Computed values

[GGA-PBEsol] Zr4ZnCdC2 [P-6m2, hexagonal]: mean atomic volume = 17.2 A^3/atom
[DFT-LDA] Nb5Mn4Ru [P4/mmm, tetragonal] (remark: doubtful: the average over energy may be far from the value at the Fermi level itself, and can even change the other way): density of states within about 0.2 eV of the Fermi energy = 0.569 states/eV per atom
[SevenNet-l3i5 (machine-learned potential)] GaIn3N3As [P3m1]: elastic constant C44 = 14.00 GPa, Hill-averaged Poisson ratio = 0.394, polycrystalline P-wave velocity = 4.241 km/s, speed of sound (shear waves, polycrystal) = 1.774 km/s, Debye temperature (elastic) = 230.4 K
[TPSSh] ordered Cd0.625Hg0.375S [P3m1, trigonal], ordering with P3m1 symmetry, 12% of pairs unlike: optical absorption threshold at 10 per micron = 2.719 eV, spectral reflectance at 589 nm = 19.98 %, index of refraction n for 589 nm light = 2.585, Im(ñ) at 589 nm = 0.265, index of refraction n for 193 nm light = 2.277, Im(ñ) at 193 nm = 1.120
[AM05] CuNiSn [P-62m, hexagonal], fixed PdNiSn cell: density of states within about 0.2 eV of the Fermi energy = 0.569 states/eV per atom
[r²SCAN] Mg2Sc2Pt3 [R-3m], -1.5% biaxial strain in the (0001) plane: a-axis length = 4.509 Å, c-axis length = 21.79 Å, volumetric mass density = 9.395 g/cm3, mean nearest-neighbour distance = 2.703 Å, min. Pt–1NN distance = 2.683 Å, largest Pt–ligand distance in the first coordination shell = 3.125 Å
[rVV10] ScHI2 [R3m, rhombohedral]: directionally averaged hole effective mass (harmonic mean) = 1.493 m_0
[vdW-DF2] Y3SbO6 [R-3, rhombohedral]: mean atomic volume = 16.2 A^3/atom
[SCAN] Nb2Cr3N5 [P-6m2, hexagonal]: calculated E_gap = 0.00 eV
[GGA-PBEsol] CsCoBr3 [Pm-3m, cubic] (remark: not the ground state): bulk elastic modulus = 31 GPa
[r²SCAN] AZTS (Ag2ZnSnS4) [P-42c, tetragonal]: calculated smallest valence-to-conduction band gap at the same k-point = 0.784 eV
[GGA-PBEsol] TaZnAl2 [I4/mmm, tetragonal] (remark: without LO-TO splitting): maximum zone-center phonon frequency (no LO-TO splitting) = 352 cm^-1
[PBEsol+DMFT] MnFe4Ni3 [C2, monoclinic]: calculated E_gap = 0.00 eV
[HSE] Ga2Al4P5As [P3m1, trigonal]: calculated smallest valence-to-conduction band gap at the same k-point = 2.652 eV, median photon energy hν for optical transitions = 5.650 eV
[SevenNet-0 (machine-learned potential)] Pd4CoNi4 [I4/mmm]: E_form = 0.07 eV per atom
[LDA+U] AgCu2PTe4 [I-42m, tetragonal]: calculated E_gap = 0.00 eV